We ran r2SCAN-D4//ωB97X-D3(BJ) on the Ru(CO)₃(PH₃) + CO dissociation channel of the isolated Ru(CO)₄(PH₃) molecule (remark: not checked against measurements) and found that its bond cleavage energy at 0 K is 1.54 eV.
When the RhF(CO) + CO dissociation channel of the isolated RhF(CO)₂ molecule is calculated with B2GP-PLYP-D3(BJ)//ωB97X-D3(BJ) (remark: not checked against measurements; a ground state's spin is unsure), the bond cleavage energy at 0 K is 2.06 eV.
We ran ωB97M-V//ωB97X-D3(BJ) on the gas-phase dissociation NCl2Br → NCl2 + Br (remark: not checked against measurements) and found that its bond cleavage energy at 0 K is 0.96 eV.
We ran PBE0-D3(BJ)//ωB97X-D3(BJ) on the gas-phase dissociation SiF3(OPh) → SiF2(OPh) + F (remark: not checked against measurements) and found that its bond cleavage energy at 0 K is 6.74 eV.
We ran PBE0-D3(BJ)//ωB97X-D3(BJ) on the gas-phase dissociation AuMe(C2H4) → Au(C2H4) + CH3 (remark: not checked against measurements) and found that its bond cleavage energy at 0 K is 3.26 eV.
When the vapor-phase elimination of atomic F from S₂F₂ to give SSF (parent molecule: disulfur difluoride) is calculated with B2GP-PLYP-D3(BJ)//ωB97X-D3(BJ) (remark: not checked against measurements), the bond cleavage energy at 0 K is 3.03 eV.
When the gas-phase dissociation pyrazole → C3H3N2 (SMILES C1=C[N]N=C1) + H is calculated with ωB97M-V//ωB97X-D3(BJ) (remark: not checked against measurements), the bond cleavage energy at 0 K is 4.65 eV.
We ran CCSD(T)//ωB97X-D3(BJ) on the gas-phase dissociation SiH2Cl → SiHCl + H (remark: not checked against measurements) and found that its bond cleavage energy at 0 K is 2.49 eV.
When the vapor-phase elimination of atomic I from SiFI to give SiF is calculated with ωB97M-V//ωB97X-D3(BJ) (remark: not checked against measurements), the bond cleavage energy at 0 K is 3.08 eV.
We ran ωB97M-V//ωB97X-D3(BJ) on the gas-phase dissociation W(O)Me → WO + CH3 (remark: not checked against measurements; a ground state's spin is unsure) and found that its bond cleavage energy at 0 K is 2.66 eV.
We ran B2GP-PLYP-D3(BJ)//ωB97X-D3(BJ) on the gas-phase dissociation SiClI2 → SiClI + I (remark: not checked against measurements) and found that its bond cleavage energy at 0 K is 1.55 eV.
When the gas-phase dissociation WSF → WS + F is calculated with PBE0-D3(BJ)//ωB97X-D3(BJ) (remark: not checked against measurements; a ground state's spin is unsure), the bond cleavage energy at 0 K is 6.13 eV.
When the gas-phase dissociation InH2(NHtBu) → InH2 + NHtBu is calculated with CCSD(T)//ωB97X-D3(BJ) (remark: not checked against measurements), the bond cleavage energy at 0 K is 3.12 eV.
We ran r2SCAN-D4//ωB97X-D3(BJ) on the gas-phase dissociation ScHEt2 → ScEt2 + H (remark: not checked against measurements) and found that its bond cleavage energy at 0 K is 3.20 eV.
We ran ωB97M-V//ωB97X-D3(BJ) on the vapor-phase elimination of atomic F from WF₅(NH₂) to give WF₄(NH₂) (remark: not checked against measurements) and found that its bond cleavage energy at 0 K is 4.27 eV.
We ran CCSD(T)//ωB97X-D3(BJ) on homolytic cleavage of the Zn–S bond in gaseous ZnS (remark: not checked against measurements) and found that its bond cleavage energy at 0 K is 1.41 eV.
We ran PBE0-D3(BJ)//ωB97X-D3(BJ) on the gas-phase dissociation SiMe3(nBu) → SiMe3 + nBu (remark: not checked against measurements) and found that its bond cleavage energy at 0 K is 3.63 eV.
We ran PBE0-D3(BJ)//ωB97X-D3(BJ) on the vapor-phase elimination of atomic Cl from C₂H₃Cl to give C₂H₃ (parent molecule: chloroethylene) (remark: not checked against measurements) and found that its bond cleavage energy at 0 K is 4.03 eV.
When the gas-phase dissociation InCl2(NH3) → InCl(NH3) + Cl is calculated with PBE0-D3(BJ)//ωB97X-D3(BJ) (remark: not checked against measurements), the bond cleavage energy at 0 K is 2.35 eV.
When the gas-phase dissociation SnOBr2 → SnBr2 + O is calculated with ωB97M-V//ωB97X-D3(BJ) (remark: not checked against measurements), the bond cleavage energy at 0 K is 2.29 eV.
We ran PBE0-D3(BJ)//ωB97X-D3(BJ) on the gas-phase dissociation SiMe3(O2CH) → SiMe2(O2CH) + CH3 (remark: not checked against measurements) and found that its bond cleavage energy at 0 K is 3.82 eV.
We ran B2GP-PLYP-D3(BJ)//ωB97X-D3(BJ) on the gas-phase dissociation Ga(OEt)2 → Ga(OEt) + OEt (remark: not checked against measurements; a structure keeps a stray imaginary mode) and found that its bond cleavage energy at 0 K is 1.58 eV.
We ran ωB97M-V//ωB97X-D3(BJ) on the gas-phase dissociation BH(OMe) → B(OMe) + H (remark: not checked against measurements) and found that its bond cleavage energy at 0 K is 2.23 eV.
We ran B2GP-PLYP-D3(BJ)//ωB97X-D3(BJ) on the vapor-phase elimination of atomic H from NHCl₂ to give NCl₂ (remark: not checked against measurements) and found that its bond cleavage energy at 0 K is 3.29 eV.
We ran B2GP-PLYP-D3(BJ)//ωB97X-D3(BJ) on the vapor-phase elimination of atomic Cl from GeCl₃I to give GeCl₂I (remark: not checked against measurements) and found that its bond cleavage energy at 0 K is 3.64 eV.
When the vapor-phase elimination of atomic H from MoO₂H₂ to give MoO₂H is calculated with ωB97M-V//ωB97X-D3(BJ) (remark: not checked against measurements), the bond cleavage energy at 0 K is 2.98 eV.
We ran r2SCAN-D4//ωB97X-D3(BJ) on the AlF(OH) + OH dissociation channel of the isolated AlF(OH)₂ molecule (remark: not checked against measurements) and found that its bond cleavage energy at 0 K is 5.26 eV.
When the gas-phase dissociation Ag(CNMe) → Ag + CNMe (CNMe: methyl isocyanide) is calculated with CCSD(T)//ωB97X-D3(BJ) (remark: not checked against measurements), the bond cleavage energy at 0 K is 0.29 eV.
When the gas-phase dissociation PtOF → PtO + F is calculated with CCSD(T)//ωB97X-D3(BJ) (remark: not checked against measurements; a ground state's spin is unsure), the bond cleavage energy at 0 K is 3.77 eV.
We ran PBE0-D3(BJ)//ωB97X-D3(BJ) on the gas-phase dissociation AlH2(SiH3) → AlH(SiH3) + H (remark: not checked against measurements) and found that its bond cleavage energy at 0 K is 3.29 eV.
When the gas-phase dissociation LaCl3(PH3) → LaCl3 + PH3 is calculated with CCSD(T)//ωB97X-D3(BJ) (remark: not checked against measurements), the bond cleavage energy at 0 K is 0.66 eV.
When the SnH₂ + CF₃ dissociation channel of the isolated SnH₂(CF₃) molecule is calculated with ωB97M-V//ωB97X-D3(BJ) (remark: not checked against measurements), the bond cleavage energy at 0 K is 1.72 eV.